DFT results

According to DFT-PBEsol, a Ni-on-Cu substitution (Ni_{Cu}) in AuCuIn [I4mm] (1 out of 9) has a D(E) averaged from about 0.4 eV below to about 0.4 eV above E_F of 0.326 states/eV per atom.
At the MACE-MPA-0 (machine-learned potential) level, Hf₅CN₄ [C2/m] shows an enthalpy of formation of -1.70 eV atom⁻¹.
At the DFT-PBEsol level, a Rh₄NiSi₂(0001) slab [R-3m] (13.1 Å thick film) shows a D(E) averaged from about 0.2 eV below to about 0.2 eV above E_F of 0.916 states/eV per atom, a spin polarisation of the electronic states near the Fermi level of -18.37 % and a maximum site-projected spin moment of 0.365 μ_B.
According to DFT-r2SCAN, Al substituting for Ni in Ni2GeO4 [Fd-3m] (1 in 8) has an a-axis lattice constant of 8.215 Å, a mean distance between the dopant and its 6 nearest neighbours of 1.933 Å and a volume change per atom of -0.295 %.
At the DFT-HSE06 level, a Cd-on-Cu substitution (Cd_{Cu}) in AgCu₂I₄ [P-42m] (1 out of 8) shows a D(E) averaged from about 0.4 eV below to about 0.4 eV above E_F of 0.559 states/eV per atom.
According to vdW-DF3-opt2, a Mg-on-Zr substitution (Mg_{Zr}) in ZrS (zirconium monosulfide) [P4/nmm] (1 out of 16) (remark: doubtful: it includes the strain energy of another functional's geometry) has a substitutional energy of 0.83 eV.
According to DFT-r2SCAN, a SrRuP(100) slab [P4/nmm] (6.0 Å thick film) has a work function Φ of 3.30 eV.
According to MACE-MPA-0+D3(BJ) (machine-learned potential), ZnSi₂O₅ [Cmcm] has an atomic volume of 9.7 A^3/atom.
According to DFT-HSE06, the (110) surface of Ti3RuPd4 [P4/mmm] (11.2 Å film) has a calculated band gap of 0.00 eV.
At the AM05 level, Pd substituting for Ni in Zr2NiGe2 [C2/m] (1 in 6) shows a D(E) averaged from about 0.4 eV below to about 0.4 eV above E_F of 0.534 states/eV per atom.
At the DFT-HSE06 level, a neutral Sc-on-Au antisite (next to 5 Au, 3 Sc and 2 Zr) in ScZr2Au6 [C2/m] (27-atom cell) shows a D(E) averaged from about 0.4 eV below to about 0.4 eV above E_F of 0.406 states/eV per atom.
At the DFT-PBEsol level, Au₃TaSe₄ [P-43m] (remark: doubtful) shows an ε(0) of 9.3.
At the DFT-r2SCAN level, a Nb₄GeSe₈(001) slab [F-43m] (5.2 Å thick film) shows a specific surface energy of 0.33 J/m2.
According to DFT (LDA), a neutral Ni vacancy (Vac_{Ni}) in Ta₂V₃Ni [R-3m] (24-atom supercell, elemental reference states) (remark: doubtful: it includes the strain energy of another functional's geometry) has a defect formation energy of 3.36 eV.
At the r2SCAN+rVV10 level, the (11-20) surface of Mn4AuC2As [P-6m2] (4.4 Å film) shows a D(E) averaged from about 0.2 eV below to about 0.2 eV above E_F of 0.371 states/eV per atom, a spin polarisation of the electronic states near the Fermi level of -22.65 % and a maximum site-projected spin moment of 3.243 μ_B.
According to DFT-PBEsol, the (110) surface of MoMn2Al [P4/mmm] (4.2 Å film) (remark: doubtful) has a D(E) averaged from about 0.2 eV below to about 0.2 eV above E_F of 0.652 states/eV per atom, a spin polarisation of the electronic states near the Fermi level of -18.25 % and a maximum site-projected spin moment of 1.874 μ_B.